Computed values

DFT-r2SCAN run on Sr2Pd4Ge3Bi in P-4m2 finished: strontium electric field gradient (Vzz) = 1.40 ×10²¹ V/m², EFG asymmetry parameter η at the Sr site = 0.57, magnitude of the Sr quadrupole coupling constant = 10.3 MHz, max. NQR freq. (Sr) = 1.68 MHz, bismuth electric field gradient (Vzz) = -48.3 ×10²¹ V/m², EFG asymmetry parameter η at the Bi site = 0.00
DFT-r2SCAN run on Sc6Pt5Sn in P2/m finished: minimum scandium–platinum bond distance d_min = 2.74 Å, minimum scandium–tin bond distance d_min = 2.94 Å